{"compound": "MoSnS2Se2", "space_group": "R3m", "system": "external pressure of 3 GPa", "method": "r2SCAN+D3(BJ)", "electronic density of states near the Fermi level (within about 0.2 eV) [states/eV per atom]": 0.118}
{"compound": "aluminum nickel oxide (AlNiO3)", "space_group": "R3c", "system": "constrained to the TiNiO3 lattice", "method": "rSCAN", "electronic density of states near the Fermi level (within about 0.2 eV) [states/eV per atom]": 0.214, "spin polarization near the Fermi level [%]": 100, "highest spin moment of any atom [μ_B]": 1.009}
{"compound": "Ti5Mo intermetallic", "space_group": "Amm2", "method": "DFT-r2SCAN", "electronic density of states near the Fermi level (within about 0.2 eV) [states/eV per atom]": 1.368}
{"compound": "VRuGa intermetallic", "space_group": "P63/mmc", "system": "constrained to the VNiGa lattice", "method": "DFT-PBEsol", "electronic density of states near the Fermi level (within about 0.2 eV) [states/eV per atom]": 0.612, "arithmetic mean of the Voigt and Reuss shear moduli [GPa]": 75.32, "Hill Young's modulus EH [GPa]": 209.2, "elastic tensor component C11 [GPa]": 535.7, "elastic tensor component C12 [GPa]": 333.1, "elastic tensor component C13 [GPa]": 153.9}